First-principles data

formula; space group; theory; result
Na(C2H5O2N)(NO3); Cc; r2SCAN; "elastic constant (C11) 29.3 GPa; elastic constant (C12) 20.5 GPa; elastic constant (C13) 16.8 GPa; elastic constant (C22) 59.5 GPa; elastic constant (C23) 15.9 GPa; elastic constant (C33) 27.4 GPa"
InRu6V5; #71; r2SCAN; "field gradient Vzz (In) -2.21 ×10²¹ V/m²; field gradient's asymmetry (In) 0.44; quadrupole coupling size (In) 41.3 MHz; highest NQR line (In) 6.78 MHz"
Hg2RaF8; #97; r2SCAN; "mean Bader basin volume (Ra) 29.1 Å³; mean Bader basin volume (Hg) 16.9 Å³; mean Bader basin volume (F) 15.8 Å³"
C16H12Br2N4O; #43; r²SCAN+rVV10; "mean Bader basin volume (C) 10.1 Å³; mean Bader basin volume (H) 5.4 Å³; mean Bader basin volume (O) 19.9 Å³; mean Bader basin volume (N) 14.4 Å³; mean Bader basin volume (Br) 32.2 Å³"
Yb2(C2O4)(HPO3)2·4H2O; #2; r2SCAN; "mean Bader charge (Yb) 2.29 e; mean Bader charge (H) 0.39 e; mean Bader charge (C) 1.76 e; mean Bader charge (P) 3.67 e; mean Bader charge (O) -1.38 e"
C12H24Br2CaN6O7; #5; r²SCAN+rVV10; "bulk over shear modulus 2.81; longitudinal sound speed 3.79 km/s; transverse sound speed 1.86 km/s; mean sound speed 2.09 km/s; Debye temperature 290 K; minimum lattice thermal conductivity 0.91 W/(m K)"
Cd3InCr8S16; R3m; r2SCAN; "magnetisation 0.52 T; spin polarisation at Fermi level 82 %"
Zr3GaP; Cmcm; r2SCAN; states at the Fermi level 0.51 per eV per atom
SrHf2S4; Cmcm; r2SCAN; "mean Bader basin volume (Sr) 17.7 Å³; mean Bader basin volume (Hf) 13.4 Å³; mean Bader basin volume (S) 25.9 Å³"
Pt5Ni4Mo; #123; r2SCAN; sizes of spin moments (with spin-orbit coupling, Ni) 0.91 μB
CuTi8Sb2; #12; r2SCAN; "field gradient Vzz (Cu) -5.49 ×10²¹ V/m²; field gradient's asymmetry (Cu) 0.53; quadrupole coupling size (Cu) 29.2 MHz; highest NQR line (Cu) 15.3 MHz; field gradient Vzz (Sb) -4.19 ×10²¹ V/m²; field gradient's asymmetry (Sb) 0.95"
Ni2Y3Si4; #12; r2SCAN; "interband ε2 (3 eV) 11; interband ε2 (5 eV) 9.7"
AlHo2Si2; #71; r2SCAN; "colour CIELAB (L*) 76; colour CIELAB (a*) -1; colour CIELAB (b*) 1; colour CIELAB (C*) 1"
Al2GaRh3; #123; r2SCAN; "nearest neighbours (Rh–Al) 2.58 Å; nearest neighbours (Rh–Ga) 2.59 Å"
Fe5Ge; P-3m1; r2SCAN; "reflectance (450 nm) 48 %; reflectance (550 nm) 51 %; reflectance (633 nm) 58 %; reflectance (650 nm) 60 %"
Sn3Pt2MgSr2; #8; r2SCAN; "states at the Fermi level per eV per atom of its element (Sr 4d) 0.41; states at the Fermi level per eV per atom of its element (Pt 5d) 0.17; states at the Fermi level per eV per atom of its element (Sn 5s) 0.039; states at the Fermi level per eV per atom of its element (Sn 5p) 0.38"
Ga9Co4Y11; #65; r2SCAN; "field gradient Vzz (Co) 10.9 ×10²¹ V/m²; field gradient's asymmetry (Co) 0.53; quadrupole coupling size (Co) 110 MHz; highest NQR line (Co) 22.9 MHz"
Al5InCa3Ba2; #187; r2SCAN; "electrons per atom (filled shells, Al 3p) 2.6; band centre from the Fermi level (filled shells, Al 3p) -2.49 eV"
Mg2ZrZn4; Immm; r2SCAN; "shear modulus 39.9 GPa; Young's modulus 102 GPa; Poisson ratio 0.28; density 5.47 g/cm³; hydrostatic bulk modulus 75.0 GPa; universal anisotropy index 0.76"
Ga2Co4FeV; #166; r2SCAN; "elastic constant (C11) 363 GPa; elastic constant (C12) 123 GPa; elastic constant (C13) 97.2 GPa; elastic constant (C33) 402 GPa; elastic constant (C44) 85.6 GPa; elastic constant (C14) -40.7 GPa"
TiCrCl6; #15; HSE06; theoretical least direct gap 2.45 eV
C8H10N2O3; Cc; r²SCAN+rVV10; "mean Bader charge (C) 0.51 e; mean Bader charge (H) 0.12 e; mean Bader charge (O) -1.19 e; mean Bader charge (N) -0.83 e"
orthorhombic CaCl2; #58; r²SCAN+rVV10; "hole mass (along b) 2.4 m_e; hole mass (along c) 4.7 m_e; hole mass (along a) 6.8 m_e"
Ga4Rh2RuLa; #166; r2SCAN; "quadrupole coupling size (Ru) 33.3 MHz; highest NQR line (Ru) 9.99 MHz; field gradient Vzz (Rh) -1.61 ×10²¹ V/m²; field gradient's asymmetry (Rh) 0.00"
Cu2ZnIrO6; R3; r2SCAN; energy of formation -0.86 eV/atom
C16H24Br2N4O2S2; #2; r²SCAN+rVV10 shifted to the HSE06 gap; "onset of direct absorption at 1 per μm 4.27 eV; theoretical onset above band gap 0.00 eV; onset of direct absorption at 10 per μm 4.37 eV; direct absorption at 589 nm 0.00 per μm; efficiency of an ideal solar cell 0.5 μm thick by direct absorption 0.0 %"
Mn7Hf4Ge6; #229; r²SCAN+SOC; spin magnetisation 0.58 T
C8H8HgN4S2; #43; r²SCAN+rVV10; "shear modulus 5.2 GPa; Young's modulus 14.0 GPa; Poisson ratio 0.35; density 2.57 g/cm³; hydrostatic bulk modulus 15.4 GPa; universal anisotropy index 2.3"
InAu8Ag2; #12; r2SCAN; energy of formation -0.06 eV/atom
C6H6AgN3O4; #14; r²SCAN+rVV10; "nearest neighbours (C–H) 1.08 Å; nearest neighbours (O–H) 1.10 Å; nearest neighbours (C–O) 1.23 Å; nearest neighbours (C–N) 1.32 Å; nearest neighbours (Ag–N) 2.17 Å"
Zn4PtNi3; #47; r2SCAN; "electrons per atom (filled shells, Ni 3d) 9.1; band centre from the Fermi level (filled shells, Ni 3d) -1.61 eV; electrons per atom (filled shells, Pt 5d) 9.3; band centre from the Fermi level (filled shells, Pt 5d) -3.68 eV; electrons per atom (filled shells, Zn 3d) 10; band centre from the Fermi level (filled shells, Zn 3d) -7.42 eV"
C8H4F4N2O4; #15; r²SCAN+SOC; "valence spin splitting 0.00 meV; valence spin splitting coefficient α 0.00 eV Å; conduction spin splitting 0.00 meV; conduction spin splitting coefficient α 0.00 eV Å"